DFT results

Compound  System  Method  Remark  Calculated energy gap change attributable purely to doping-induced lattice strain [eV]
Al-doped Ge (Fd-3m, 6.8×10²⁰ cm⁻³, 1.56 at.% substitutional Al)  periodic neutral impurities, r2SCAN lattice of the undoped host  r²SCAN  not checked against measurements  -0.005
Al-doped Ge (Fd-3m, 3.12 at.% substitutional Al, 1.4×10²¹ cm⁻³)  periodic neutral impurities, r2SCAN lattice of the undoped host  r²SCAN  not checked against measurements  -0.009
F-43m GaAs with [Zn_Ga] = 1.4×10²¹ cm⁻³ (6.25% of Ga sites)  periodic neutral impurities, r2SCAN lattice of the undoped host  r²SCAN  not checked against measurements  0.018
Pb-doped Ge (Fd-3m, 6.8×10²⁰ cm⁻³, 1.56 at.% substitutional Pb)  periodic neutral impurities, r2SCAN lattice of the undoped host  r²SCAN  not checked against measurements  -0.035
P-doped Ge (Fd-3m, 8.1×10²⁰ cm⁻³, 1.85 at.% substitutional P)  periodic neutral impurities, r2SCAN lattice of the undoped host  r²SCAN  not checked against measurements; rough, as the carriers share unlike valleys  -0.006
Sn-doped GaAs (F-43m, 8.1×10²⁰ cm⁻³, 3.7% of Ga sites substituted)  periodic neutral impurities, r2SCAN lattice of the undoped host  r²SCAN  not checked against measurements; rough, as the carriers share unlike valleys  -0.128
Sb-doped Si (Fd-3m, 2.3×10²⁰ cm⁻³, 0.463 at.% substitutional Sb)  periodic neutral impurities, r2SCAN lattice of the undoped host  r²SCAN  not checked against measurements  0.004
Al-doped Ge (Fd-3m, 3.4×10²⁰ cm⁻³, 0.781 at.% substitutional Al)  periodic neutral impurities, r2SCAN lattice of the undoped host  r²SCAN  not checked against measurements  -0.002
N-doped GaAs (F-43m, 6.9×10²⁰ cm⁻³, 3.12% of As sites substituted)  periodic neutral impurities, r2SCAN lattice of the undoped host  r²SCAN  not checked against measurements  0.155
N-doped Ge (Fd-3m, 2.0×10²⁰ cm⁻³, 0.463 at.% substitutional N)  periodic neutral impurities, r2SCAN lattice of the undoped host  r²SCAN  not checked against measurements  0.015
Sb-doped Si (Fd-3m, 9.2×10²⁰ cm⁻³, 1.85 at.% substitutional Sb)  periodic neutral impurities, r2SCAN lattice of the undoped host  r²SCAN  not checked against measurements  0.015
Si (Fd-3m) with B on 1.85% of the Si sites (9.2×10²⁰ cm⁻³)  periodic array of neutral dopants, at the undoped r2SCAN lattice  r²SCAN  not checked against measurements  -0.027